First-principles data

Sr16GeV7O32 [P-1, #2] by r2SCAN+U → incompressibility 133 GPa
NiIrCl6 [P-31c] by hybrid DFT (HSE06) → calculated E_gap 0.46 eV
Ba7Bi4O [C2/m] by r2SCAN+rVV10 → G 11 GPa, elastic modulus 29 GPa
FeB2(210) surface [Pnma, #62] by RPBE (remark: on (210), next to B and Fe) → dissociative adsorption barrier of gas-phase N2 (RPBE) 1.46 eV, RPBE dissociative adsorption energy of N2 (adjacent fragments) -0.46 eV
Ga17As7O42 [P1, #1], no spin by r2SCANh → calculated E_gap 2.85 eV
HgCd4Se4S [Imm2, #44] by DD-r2SCANH with spin-orbit coupling → minimum direct energy gap less the fundamental gap with the dielectric-dependent hybrid DD-r²SCANH 0.00 eV
Sr2PdGe [Amm2] by r2SCAN+rVV10 → mass density 5.16 g/cm3, decomposition energy (negative if stable) 61 meV atom⁻¹, cohesion energy 3.76 eV atom⁻¹, electronic density of states at the Fermi level N(EF) 0.52 per eV per atom
Mg4Ir7As6 [Im-3m] by DFT (r2SCAN) → elongation of the Wulff shape 1, flatness of the equilibrium crystal habit 1, average surface energy γ_avg of the Wulff particle 1.105 J m⁻², nanoparticle formation energy (size 5 nm) -0.366 eV atom⁻¹, degree of sphericity of the equilibrium crystal habit 0.95
Hf2CBi [P63/mmc, #194] by r2SCAN, harmonic → r2SCAN frequency of the lowest optical mode at Γ (negative values denote imaginary frequencies) 49 cm-1, max. phonon frequency at q = 0 (r2SCAN, without NAC) 561 cm-1, lowest cell-doubling phonon frequency (r2SCAN, negative if imaginary) 28 cm-1, frequency of the leading phonon instability in r²SCAN (negative, 0 if no mode is unstable) 0 cm-1, maximum phonon wavenumber at the r2SCAN level 561 cm-1, phonon DOS centroid (r2SCAN) 219 cm-1
Ca2AgSn2 [C2/m], neutral Sn vacancy, Sn-rich by DFT (r2SCAN) → defect formation energy 1.55 eV
MgV2Ru3 [P4/mmm, #123] by DFT (r2SCAN) → volume 13.9 Å^3/atom
Zr4TaN4(310) surface [I4/m, #87] by r2SCAN+rVV10 → vacuum work function 2.74 eV
TiMoC2 [P63/mmc, #194] by DFT (r2SCAN) → mass density 6.91 g/cm3, cohesion energy 7.01 eV atom⁻¹, electronic density of states at the Fermi level N(EF) 0.081 per eV per atom
K2Sn2Se5 [C2/c, #15], point defect V(Se)×, Se-rich by DFT (r2SCAN) → defect formation energy 1.10 eV
Ce2Co12Ge7 [P-6, #174] by DFT (r2SCAN) → incompressibility 143 GPa
SC16 GaAs [Pa-3] by DFT (r2SCAN) → ΔHf -0.29 eV atom⁻¹; vs lab value: GaAs (F-43m): formation enthalpy = -71 kJ/mol (298 K)
GeO [P212121, #19], point defect S(i) by r2SCAN, against HSE06's band edges → acceptor level above the VBM 1.20 eV, min(ET − EV, EC − ET) for the deepest defect level 0.44 eV
Ni2Pd [I41/amd] by DFT (r2SCAN) → total magnetic moment per atom 0.67 μB per atom
Ho2Ir2Zn [Immm, #71] by DFT (r2SCAN) → volume 19.5 Å^3/atom
Pt2InS3 [P-3m1] by r2SCAN+rVV10 → total magnetic moment per atom 0.00 μB per atom
ThIr3 [R-3m, #166] by DFT (r2SCAN) → total magnetic moment per atom 0.00 μB per atom
Ba3Sc2MoO9 [P-3m1, #164], point defect V(O) by the study of a defect (r2SCAN, against HSE06's band edges, with one trapped carrier's self-interaction removed) → energy of formation of the defect with the Fermi energy at the gap centre, in the growth limit that favours it -1.67 eV
cubic Ca2Sn by the study of doping limits (r2SCAN, against HSE06's band edges) → EC − EF at the n-type doping limit -1.09 eV, VBM-referenced Fermi energy at the hole-doping limit 0.48 eV
MnCoAl5 [Cmcm], neutral Mn vacancy by DFT (r2SCAN) → net moment change per monovacancy (ΔM_vac) 2.88 μB